First-principles data

HSE06 hybrid DFT run on Ru finished: electronic density of states near the Fermi level (within about 0.4 eV) = 0.640 states/eV per atom
HSE06 hybrid DFT run on CdF₂ (space group P4₂/mnm), (110) face, 18.1 Å thin film finished: conduction band minimum below the vacuum level = 4.9 eV [measured: CdF2 (fluorite, Fm-3m): electron affinity = 4 eV (single crystal, photoemission yield)]
HSE06 hybrid DFT run on CuAgCdGeS2Se2 (space group C2) finished: cell volume per atom = 23 Å3/atom
r2SCAN meta-GGA run on CuGa₄Al (space group I4/mcm), neutral aluminum-site vacancy, 24-site supercell, all Δμ = 0 relative to the elemental phases finished: E_form = 0.0 eV
r²SCAN+D3(BJ)-ATM run on Cu3Au-type PdCu₃, zirconium incorporated on the palladium sublattice, site fraction 1/8 finished: substitution energy = 0.6 eV
HSE06 hybrid DFT run on KAuS₃ (space group C2/c), (001) face, 13.8 Å thin film finished: ionization potential = 5.4 eV
PBE0 run on Hg10SSeTe8 (space group P1) (remark: doubtful: the k-mesh, or the interpolation on it, may be too coarse) finished: calculated largest spacing between adjacent energy levels near the Fermi level = 0.518 eV, calculated E_gap (HOMO-LUMO) = 0.518 eV
HSE06 hybrid DFT run on ZnAl₂O₄ spinel (space group Fd3̄m) finished: calculated largest spacing between adjacent energy levels near the Fermi level = 5.977 eV, calculated E_gap (HOMO-LUMO) = 5.977 eV